Simulation summary

HSE06 + transition-state theory with r²SCAN prefactors run on vacant O site in low-density amorphous InGaZnO4 (mass density 5.53 g/cm³), mean over samples (remark: a learned potential made the glass; not checked against measurements) finished: log10 of the defect's diffusivity in cm²/s (charge +2, at 100 °C) = -20.5, log10 of the defect's diffusivity in cm²/s (charge +2, at 200 °C) = -16.5, log10 of the defect's diffusivity in cm²/s (charge +2, at 300 °C) = -13.9, log10 of the defect's diffusivity in cm²/s (charge +2, at 400 °C) = -12.1